Simulation summary

At the DFT-r2SCAN level, a (201)-oriented surface of orthorhombic Sr₂BN₂Cl (Pnma, orthorhombic) (terminated by Cl over Sr, from the bulk band edges) shows an electron affinity of 0.52 eV.
At the r2SCAN+U level, a (100)-oriented surface of tetragonal Sr₂FeO₃F (P4/nmm, tetragonal) (terminated by Sr₂FeO₃F over Sr₂FeO₃F, from the bulk band edges) shows an electron affinity of 1.24 eV.
At the DFT-HSE06 level, a (11-4)-oriented surface of monoclinic Zn₄MnS₅ (Cm, monoclinic) (terminated by Zn₄MnS₅ over Zn₄MnS₅, from the bulk band edges) shows an electron affinity of 3.33 eV.
According to DFT-r2SCAN, a (110)-oriented surface of chalcopyrite AIS (I-42d, tetragonal) (terminated by AgInS₂ over AgInS₂, from the bulk band edges) has an electron affinity of 5.09 eV.
At the DFT-HSE06 level, the (001) surface of Sr4Mn3O10 (Cmce) (ending in half a plane of O over SrMnO2, from the bulk band edges) shows an electron affinity of 3.41 eV.
According to DFT-HSE06, a (001)-oriented surface of triclinic Hf₇ZrO₁₆ (P1, triclinic) (terminated by 2 O over 2 O, 2 Hf and HfZr, from the bulk band edges) has an electron affinity of 2.73 eV.
According to DFT-HSE06, the (21-34) surface of Ba2TeSe (R-3m) (ending in Ba2TeSe over Ba2TeSe, from the bulk band edges) has an electron affinity of 2.33 eV.
At the r2SCAN+rVV10 level, a (011)-oriented surface of monoclinic HgC₄N₃H₅Cl₂ (P2₁/m, monoclinic) (terminated by Cl (out of HCl₂) over Hg, from the bulk band edges) shows an electron affinity of 3.83 eV.